RPBE//r2SCAN+rVV10 run on initially bare Cu(110), after adsorbing 22.3 O per nm², removal of one surface atom as CuO(g), 0.72 nm² cell (remark: not checked against measurements; a rebuilt layer, which a real surface needn't reach; an upper bound; r2SCAN+rVV10's magnetism here may be an artefact) finished: removal energy (at the easiest site found, with any ligands taken from the surface) = 3.80 eV
detailed balance with unit sticking on RPBE//rev-vdW-DF2 run on O2 on the Si/Ti-terminated (0001) surface of Ti5Si3 (remark: the same calculation in rev-vdW-DF2 missed its lab check on binding energies; its magnetic state may differ from rev-vdW-DF2's; the program warned about an electronic state; some starts fell apart, so it may be short-lived) finished: log10 of the desorption rate constant in s⁻¹ (200 °C) = -2.4, log10 of the desorption rate constant in s⁻¹ (300 °C) = 0.9, log10 of the desorption rate constant in s⁻¹ (400 °C) = 3.2
a mean-field microkinetic model on RPBE//rev-vdW-DF2 (worse than guessing on published processes) run on thermal ALD of CoSi2 on Si-terminated CoSi2(111) from Co(iPr-amd)2, then SiHCl3, then H2, doses: 10 Pa for 2 s then 100 Pa for 10 s then 100 Pa for 10 s, with 5 s purges, iPr-amd: N,N'-diisopropylacetamidinate (remark: this model missed its lab check; growth from the precursor alone may be false; the precursor already loosens a ligand as it lands; the model has no sink for the precursor's carbon, so any that stays limits growth; the precursor may be bound too weakly, as this method favours another spin; saturation is unsure, as dense layers rebuild the surface; no growth of CoSi2; that may be false, as this functional puts deposition too far uphill) finished: net Co growth per cycle (100 °C) = 0.00 atoms/nm², net Si growth per cycle (100 °C) = 0.00 atoms/nm², net Co growth per cycle (200 °C) = 0.00 atoms/nm², net Si growth per cycle (200 °C) = 0.00 atoms/nm², net Co growth per cycle (300 °C) = 0.00 atoms/nm², net Si growth per cycle (300 °C) = 0.00 atoms/nm²
HSE06 on r2SCAN geometries run on a-InGaZnO (In:Ga:Zn = 1:2:1), O atom (bonded to 2 In and 1 Ga; 2.96 Å from the defect) at an O vacancy holding one H (charge -1; as H on metal; the missing O was bonded to 1 In, 2 Ga and 1 Zn; nearest metals Ga at 1.8 Å, In at 2.0 Å, In at 2.2 Å, Zn at 2.5 Å and In at 3.2 Å) (remark: such values missed their lab check; a learned potential made the glass; the structure isn't a minimum in HSE06; metals trap two of the electrons, and in HSE06 such forms are almost never as stable as charge +1) finished: quadrupole coupling C_Q of ¹⁷O = 3.82 MHz
HSE06 on r2SCAN+rVV10 geometries run on yttrium- and scandium-doped Pca2_1 HfO2 with the two dopants on 3.12% and 3.12% of the cation sites respectively and 1.56% of the O sites vacant for charge compensation, zero pressure, one Hf30YScO63 SQS (remark: not checked against measurements) finished: calculated band gap (counting any defect levels) = 5.08 eV
r2SCAN-D4//ωB97X-D3(BJ) run on gas-phase dissociative electron attachment e⁻ + Ru(CO)3(tBu-dad) → Ru(CO)3 + tBu-dad⁻, tBu-dad: 1,4-di-tert-butyl-1,4-diazabutadiene (remark: not checked against measurements) finished: thermochemical threshold energy at 0 K = 2.53 eV
optB88-vdW//rev-vdW-DF2 run on ligand dissociation step Pt(acac)2* → Pt(acac)* + acac* over Pt(111), acac: acetylacetonate (remark: this method puts whole depositions too far uphill) finished: reaction energy (each species adsorbed separately) = 0.58 eV
r2SCAN+rVV10 run on clean molybdenum (110) surface, reaction PhNMe2 → C8H10N* + H* (by C-H scission; PhNMe2 = N,N-dimethylaniline), slab cell with a surface area of 1.12 nm² finished: C-H distance at the transition state (a bond that the reaction breaks) = 1.46 Å, lower bound on the transition state's imaginary frequency = 832 cm-1, zero-point correction to the transition-state energy (relative to the separated reactants) = -0.28 eV
RPBE run on pseudomorphic Ni film on TiN(111), with the next N layer fully replaced by O (remark: the same calculation in r2SCAN+rVV10 missed its lab check on wetting; an idealized termination) finished: energy per atom to add monolayer 1 from the unstrained bulk metal (negative if it wets) = 1.65 eV, energy per atom to add monolayer 2 from the unstrained bulk metal = 0.22 eV, energy per atom to add monolayer 3 from the unstrained bulk metal = 0.46 eV, change in surface energy from the first monolayer, against the bulk metal = 3.41 J/m², binding energy per atom of the first monolayer against free atoms (positive if bound) = 2.49 eV
r2SCAN+rVV10 run on amorphous phase of Si2N2O, reaction Si-O + HCl → Si-Cl + H-O of one molecule with one Si-O bond, product, one typical site with d(Si–O) = 1.64 Å and ∠Si–O–Si = 126° before reaction, attacked Si bound to 1 O + 3 N, leaving O to 2 Si (remark: a learned potential made the glass; other bonds change too) finished: Bader charge of the attacked Si = 3.02 e, Bader charge of the leaving O = -1.50 e, Bader charge of the molecule's Cl = -0.77 e, Bader charge of the transferred H = 0.66 e
r2SCAN with semicore states run on amorphous InGaZnO4 of low density (5.53 g/cm³), In atom (bonded to 5 O at 2.05 to 2.22 Å) (the higher in coupling of 2 such), defect-free, quenched sample 1 (remark: such values missed their lab check, which had only other elements; a learned potential made the glass) finished: quadrupole coupling C_Q of ¹¹⁵In = 161 MHz
transition-state theory on optB88-vdW//r2SCAN+rVV10 (no better than guessing on published processes) run on amorphous WO3 with 4.1 OH per nm² (a model of tungsten's native oxide) versus amorphous SiO2 with 4.1 OH per nm², initial uptake of tricarbonyl(trimethylenemethane)ruthenium after the inhibitor trimethoxy(propyl)silane (100 Pa; a layer with a one-molecule gap in each cell wherever it stays), precursor at 10 Pa (remark: r2SCAN+rVV10 missed its lab check on sticking probabilities; first steps on ideal surfaces, not a film's selectivity; one patch of a glass that a learned potential made; the limits are for a further step that takes 1 s or no time; the reference surface relaxed to a lower form; the slab has a lower form; this approach missed its lab check on selectivity; uptake on oxidised W is rough) finished: lower limit of log10 of the uptake rate on oxidised W over that on SiO2 (150 °C) = -5.7, lower limit of log10 of the uptake rate on oxidised W over that on SiO2 (250 °C) = -2.3, lower limit of log10 of the uptake rate on oxidised W over that on SiO2 (350 °C) = -4.0, upper limit of log10 of the uptake rate on oxidised W over that on SiO2 (150 °C) = 0.4, upper limit of log10 of the uptake rate on oxidised W over that on SiO2 (250 °C) = 9.2, upper limit of log10 of the uptake rate on oxidised W over that on SiO2 (350 °C) = 7.9
ωB97M-V//ωB97X-D3(BJ) run on dissociative ionization of gaseous CrO by electron impact to give Cr + O⁺ + 2 e⁻ (remark: not checked against measurements) finished: thermochemical threshold energy at 0 K = 18.00 eV
PBEsol run on aluminum-doped Hf0.5Zr0.5O2, monoclinic P21/c polymorph, 6.25% cation-site substitution, 1.56% of O sites vacant as compensation, coherent with the (001) plane of the polar phase at -2% biaxial strain, in its own most stable orientation, one SQS supercell (Hf15Zr15Al2O63) (remark: not checked against measurements) finished: shortest edge of the pseudocubic cell = 4.914 Å, middle edge of the pseudocubic cell = 5.126 Å, longest edge of the pseudocubic cell = 5.342 Å
HSE06 on r2SCAN geometries run on SnO2 (P42/mnm) with Ta on 6.25% of the Sn sites (1.7×10²¹ cm⁻³), periodic array of neutral dopants, at the undoped r2SCAN lattice, no spin-orbit coupling (remark: not checked against measurements; the Fermi level is uncertain) finished: Fermi level above the conduction band edge = 1.532 eV
transition-state theory with Eckart tunneling on PW6B95-D3(BJ)//ωB97X-D3(BJ) run on gas-phase abstraction pathway from Pt(CH3)2(CO)2 + H to Pt(CH2)(CH3)(CO)2 + H2 (remark: not checked against measurements) finished: log10 of the rate constant in cm³ molecule⁻¹ s⁻¹ (100 °C, high-pressure limit) = -13.5, log10 of the rate constant in cm³ molecule⁻¹ s⁻¹ (200 °C, high-pressure limit) = -13.0, log10 of the rate constant in cm³ molecule⁻¹ s⁻¹ (300 °C, high-pressure limit) = -12.6, log10 of the rate constant in cm³ molecule⁻¹ s⁻¹ (400 °C, high-pressure limit) = -12.3